When C26H20N2O2S4 (P-1, No. 2) is calculated with r2SCAN+rVV10, the electron effective mass along [100] is 2.6 mₑ and the electron effective mass at 14° from the c axis is 14 mₑ.

When Na3InSb2 (P21/c, No. 14) is calculated with r2SCAN+rVV10, the b-axis electron effective mass is 0.39 mₑ, the effective electron mass at 15° to the a direction is 0.48 mₑ and the me* at 15° from the ab-plane normal is 0.87 mₑ.

When Hf2WO4(PO4)2 (Pbcn, No. 60) is calculated with r2SCAN, the electron effective mass along c is 1.2 mₑ and the b-axis electron effective mass is 40 mₑ.

We ran r2SCAN+rVV10 on LaMnInTe3 (Cmcm, No. 63) and found that its electron effective mass along c is 1.5 mₑ, its electron effective mass along [100] is 1.9 mₑ and its b-axis electron effective mass is 2.4 mₑ.

We ran r2SCAN on Na2PdS2 (Immm, No. 71) and found that its electron effective mass along [100] is 0.28 mₑ and its b-axis electron effective mass is 0.33 mₑ.

When NaPbAs (P63mc, No. 186) is calculated with r2SCAN+rVV10, the in-plane (ab) electron effective mass is 0.22 mₑ and the electron effective mass along c is 0.35 mₑ.

When copper antimony disulphide (P-1, No. 2) is calculated with r2SCAN+rVV10, the effective mass of electrons at an angle of 5° to the crystallographic b axis is 0.16 mₑ, the effective electron mass at 5° to the a direction is 0.62 mₑ and the me* at 4° from the ab-plane normal is 2.1 mₑ.

We ran r2SCAN+U on TlAg2CrF8 (P2/m, No. 10) and found that its me* at 3° from [101] is 0.52 mₑ, its b-axis electron effective mass is 0.80 mₑ and its conduction-band effective mass along the [10−1] axis is 1.0 mₑ.

When Mg2SnO4 (Pbam) is calculated with r2SCAN, the b-axis electron effective mass is 0.31 mₑ, the electron effective mass along c is 0.31 mₑ and the electron effective mass along [100] is 0.39 mₑ.

When Na2PO3F (P212121, No. 19) is calculated with r2SCAN, the b-axis electron effective mass is 0.50 mₑ, the electron effective mass along [100] is 0.55 mₑ and the electron effective mass along c is 0.56 mₑ.

We ran r2SCAN+rVV10 on CePdI6 (P-31m, No. 162) and found that its electron effective mass along c is 19 mₑ.

When Cs2MgZnCl6 (R-3m) is calculated with r2SCAN+rVV10, the in-plane (ab) electron effective mass is 0.42 mₑ and the electron effective mass along c is 1.7 mₑ.

When Mo2CrSi6 (C222) is calculated with r2SCAN, the electron effective mass along [100] is 0.53 mₑ, the b-axis electron effective mass is 0.54 mₑ and the electron effective mass along c is 0.92 mₑ.

We ran r2SCAN+rVV10 on Ba(O2)5 (P4/mcc, No. 124) and found that its in-plane (ab) electron effective mass is 3.0 mₑ and its electron effective mass along c is 4.0 mₑ.

We ran r2SCAN on Na2DyBiS4 (P2/m) and found that its b-axis electron effective mass is 0.23 mₑ, its effective electron mass at 2° to the a direction is 0.47 mₑ and its me* at 2° from the ab-plane normal is 3.1 mₑ.

When Na2AcScTe4 (P2/m, No. 10) is calculated with r2SCAN+rVV10, the b-axis electron effective mass is 0.45 mₑ, the me* at 11° from the (100) plane normal is 0.72 mₑ and the electron effective mass at 11° from the c axis is 1.6 mₑ.